First-principles data

According to harmonic transition-state theory on RPBE//rev-vdW-DF2, conversion of surface-bound cyclo[CH(O)CH₂CH₂CHCHCH₂CH₂CH] to cyclo[CCH₂CH₂CHCH(O)CH₂CH₂CH] by O adatoms, with OH* as co-product, on Ir(211) (remark: a lower path, on which other bonds change too, may exist) has a log10 of the forward rate constant in s⁻¹ (200 °C, per site at unit coverages) of -2.4, a log10 of the forward rate constant in s⁻¹ (300 °C, per site at unit coverages) of 0.5, a log10 of the forward rate constant in s⁻¹ (400 °C, per site at unit coverages) of 2.6 and a log10 of the backward rate constant in s⁻¹ (300 °C, per site at unit coverages) of -2.8.